First-principles data

When ZrO₂:Sc (6.25 cat%) in the monoclinic P21/c phase with compensating V_O on 1.56% of sites (ε_xx = ε_yy = +1% referred to the polar phase's (111) plane, this phase's own lowest-energy orientation, one SQS realization, Zr₃₀Sc₂O₆₃) is calculated with r2SCAN+rVV10, the mean q_B(Sc) is 2.11 e, the mean q_B(Zr) is 2.67 e and the mean q_B(O) is -1.34 e.